DFT results

optB88-vdW//rev-vdW-DF2 run on CCHCHCCHC* dissociation to CCHCHC* and CHC* on the silicon-terminated (021) surface of C49-phase TiSi2 (a < c < b setting) (remark: the same calculation in rev-vdW-DF2 missed its lab check) finished: reaction barrier measured from the adsorbed reactant = 1.26 eV
rev-vdW-DF2 run on reaction CH* → C* + H* on Al-terminated γ-TiAl(110) (remark: this method missed its lab check) finished: reaction barrier measured from the adsorbed reactant = 1.17 eV
RPBE//rev-vdW-DF2 run on the reaction IrH(PF3)* → Ir(PF3)* + H* on Ir(111) finished: reaction barrier measured from the adsorbed reactant = 0.40 eV
RPBE//rev-vdW-DF2 run on the reaction cyclo[CH(O)CHCHCHCH]* → (Cp)* + O* on Co(0001) finished: reaction barrier measured from the adsorbed reactant = 0.43 eV
optB88-vdW//rev-vdW-DF2 run on SiH2Cl* ⟶ SiHCl* + H* at the Ni-terminated (100) facet of δ-phase Ni2Si (lattice constants b < a < c) (remark: the same calculation in rev-vdW-DF2 missed its lab check) finished: reaction barrier measured from the adsorbed reactant = 0.33 eV
rev-vdW-DF2 run on the reaction SiBr2Cl* → SiBrCl* + Br* on Si-terminated TaSi2(10-12) (remark: this method missed its lab check) finished: reaction barrier measured from the adsorbed reactant = 0.16 eV
RPBE//rev-vdW-DF2 run on surface reaction Ir(cyclo[CH2CH2CHCHCH2CHCHCH])(ads) → Ir(ads) + cyclo[CH2CH2CHCHCH2CHCHCH](ads) on IrAl(110) (Al/Ir termination) finished: reaction barrier measured from the adsorbed reactant = 2.89 eV
optB88-vdW//rev-vdW-DF2 run on elementary step Ta(NH)Br2* → TaNBr2* + H* on the N-terminated (10-11) surface of ε-phase TaN (remark: the same calculation in rev-vdW-DF2 missed its lab check) finished: reaction barrier measured from the adsorbed reactant = 1.07 eV
optB88-vdW//rev-vdW-DF2 run on H scission step SiH3OC(CH3)(CHC(CH3)(O))* → SiH2OC(CH3)(CHC(CH3)(O))* + H* on the (211) facet of Rh (remark: the same calculation in rev-vdW-DF2 missed its lab check; a lower, chelated state may have been missed; it probably has a faster way to split; the saddle is mainly another motion than the bond's breaking) finished: reaction barrier measured from the adsorbed reactant = 0.12 eV
r2SCAN+rVV10//rev-vdW-DF2 run on the reaction SiI2N(CH3)2* → SiIN(CH3)2* + I* on Si-terminated NbSi2(10-12) (remark: the same calculation in rev-vdW-DF2 missed its lab check) finished: reaction barrier measured from the adsorbed reactant = 0.32 eV
r2SCAN+rVV10//rev-vdW-DF2 run on the reaction HCHO* → HCO* + H* on Sc/Si-terminated ScSi(010) (axes c < a < b) (remark: the same calculation in rev-vdW-DF2 missed its lab check) finished: reaction barrier measured from the adsorbed reactant = 1.03 eV, transition-state level on the energy profile, with the gas-phase reactant as zero = -1.27 eV
optB88-vdW//rev-vdW-DF2 run on reaction Ru(CO)* → Ru* + CO* on Ru(0001) precovered with 9.8 CO per nm², 1.02 nm² cell (remark: the same calculation in rev-vdW-DF2 missed its lab check on clean surfaces' barriers; an adsorbed state may be short-lived; only an estimate, as no saddle converged) finished: reaction barrier measured from the adsorbed reactant = 0.14 eV
optB88-vdW//rev-vdW-DF2 run on reaction ScCp2* → Sc(Cp)* + (Cp)* on Al/Sc-terminated Al3Sc(111) (remark: the same calculation in rev-vdW-DF2 missed its lab check) finished: reaction barrier measured from the adsorbed reactant = 0.58 eV
r2SCAN+rVV10//rev-vdW-DF2 run on surface step RuCl(CO)(ads) → Ru(CO)(ads) + Cl(ads) on CsCl-structured RuSi(110) with mixed Ru/Si termination (remark: the same calculation in rev-vdW-DF2 missed its lab check) finished: reaction barrier measured from the adsorbed reactant = 0.99 eV
RPBE//rev-vdW-DF2 run on Mo(111): N2* → 2 N* finished: reaction barrier measured from the adsorbed reactant = 0.18 eV, transition-state level on the energy profile, with the gas-phase reactant as zero = -0.25 eV
r2SCAN+rVV10//rev-vdW-DF2 run on reaction (Cp)* → CHCHCHCHCH* on Si-terminated hexagonal MoSi2(10-11) (remark: the same calculation in rev-vdW-DF2 missed its lab check) finished: reaction barrier measured from the adsorbed reactant = 1.02 eV
rev-vdW-DF2 run on dissociation of adsorbed SiClF into SiF* and Cl* on Si-terminated Mo5Si3(110) (remark: this method missed its lab check) finished: reaction barrier measured from the adsorbed reactant = 0.82 eV
optB88-vdW//rev-vdW-DF2 run on CH2OH* → CHOH* + H* step on the Si-terminated PtSi(011) slab (axes b < a < c) (remark: the same calculation in rev-vdW-DF2 missed its lab check; the barrier may be too low, as DFT didn't follow the whole path) finished: reaction barrier measured from the adsorbed reactant = 1.34 eV
RPBE//rev-vdW-DF2 run on *CH2CHCHC → *CHCHCHC + *H over W(110) finished: reaction barrier measured from the adsorbed reactant = 0.27 eV
RPBE//rev-vdW-DF2 run on dissociation of adsorbed CHNH2 into CHNH* and H* on Si-terminated t-WSi2(112) (tetragonal) (remark: the surface itself rearranges) finished: reaction barrier measured from the adsorbed reactant = 0.79 eV
rev-vdW-DF2 run on reaction CoCp(CO)* → Co(CO)* + (Cp)* on Si-terminated CoSi2(111) (remark: this method missed its lab check) finished: reaction barrier measured from the adsorbed reactant = 0.43 eV
optB88-vdW//rev-vdW-DF2 run on cleavage of SiH3CH3* into CH3* and SiH3* on MnP-type RhSi(011) terminated by Si (axis convention b < a < c) (remark: the same calculation in rev-vdW-DF2 missed its lab check) finished: reaction barrier measured from the adsorbed reactant = 1.85 eV, transition-state level on the energy profile, with the gas-phase reactant as zero = 1.38 eV
RPBE//rev-vdW-DF2 run on *CHNH2 → *CNH2 + *H over Ni(111) finished: reaction barrier measured from the adsorbed reactant = 0.12 eV
optB88-vdW//rev-vdW-DF2 run on surface reaction CH3C(C)CH2_ads → CH3CC_ads + CH2_ads on Al3Ta(110), Al termination (remark: the same calculation in rev-vdW-DF2 missed its lab check) finished: reaction barrier measured from the adsorbed reactant = 1.21 eV